Calculated properties

GdNiO3 (Pnma), double counting: following, bands: r2scan, kelvin: 600, wavelength: 633
functional: r²SCAN+DMFT at 600 K with no U on the anions
633 nm optical reflectivity within DMFT: 25 %
optical absorption coefficient α at λ = 633 nm (DMFT): 23.0 per μm
photon energy at which an insulator's DMFT absorption coefficient reaches 5 μm⁻¹: 0.5 eV
solar absorptance α$_s$ of a 200 nm thick film (DMFT): 97 %

CuCrSe$_2$ (R3m), double counting: following, bands: r2scan, kelvin: 600, wavelength: 633
functional: r²SCAN+DMFT at 600 K with no U on the anions
633 nm optical reflectivity within DMFT: 40 %
optical absorption coefficient α at λ = 633 nm (DMFT): 36.5 per μm
photon energy at which an insulator's DMFT absorption coefficient reaches 5 μm⁻¹: 1.0 eV
fraction of incident solar energy absorbed by the 200 nm insulating layer in DMFT: 88 %

NiTcO$_3$ (R$\bar{3}$), u: 8.8, double counting: following, bands: r2scan, kelvin: 600, wavelength: 633
functional: r²SCAN+DMFT at 600 K with U = 8.8 eV and no U on the anions
633 nm optical reflectivity within DMFT: 19 %
optical absorption coefficient α at λ = 633 nm (DMFT): 11.7 per μm
photon energy at which an insulator's DMFT absorption coefficient reaches 5 μm⁻¹: 0.8 eV
fraction of incident solar energy absorbed by the 200 nm insulating layer in DMFT: 89 %

TiTaO4 (Pc), double counting: following, bands: r2scan, kelvin: 600, wavelength: 633
functional: r²SCAN+DMFT at 600 K with no U on the anions
633 nm optical reflectivity within DMFT: 15 %
optical absorption coefficient α at λ = 633 nm (DMFT): 5.8 per μm
photon energy at which an insulator's DMFT absorption coefficient reaches 5 μm⁻¹: 1.6 eV
fraction of incident solar energy absorbed by the 200 nm insulating layer in DMFT: 57 %